cubic gallium monoarsenide, oxygen-selenium pair (O_As–Se_As), charge +1, spin 1/2, about Cs symmetry, nucleus: As with 4 Ga at 2.44 to 2.46 Å, 2.46 Å from the atom with the most spin, mean of 2 alike by DD-PBE0 on HSE06 geometries (remark: this charge is never the stable one; the isotropic part lacks core polarization) -> isotropic ⁷⁵As hyperfine coupling a 98.0 MHz, axial ⁷⁵As hyperfine coupling b (A∥ = a + 2b) 26.6 MHz